Computed values

Task: estimate the r2SCAN molecular dynamics result for the recoil ejection of Hf from the surface of reconstructed bare monoclinic HfO2(001) with O then replaced by 2 F at 2.8 per nm² (Hf given momentum along the outward surface normal, 4 Hf-O and 2 Hf-F bonds to the rest of the surface, Δz = 1.21 Å below the highest atom, 1.06 nm² cell, 0 K) (remark: not checked against measurements; may be off, as the trajectory didn't conserve energy well; it passes close to another atom).
Answer: recoil energy threshold for removal of Hf as HfF2O 16.9 eV

Q: What does r2SCAN molecular dynamics give for the recoil ejection of H from the surface of Si(110), with one H on each top Si atom, then modified (added HF: 3.2 per nm²) (kick along the outward normal to the H atom, which has 1 H-Si bond to the surface and lies 0.03 Å below the highest atom, 1.25 nm² cell at 0 K) (remark: this method missed its lab check on differences between elements' cohesive energies)?
A: The critical recoil energy is 4.25 eV and the minimum recoil energy for ejection over the removal energy at frozen geometry is 1.10.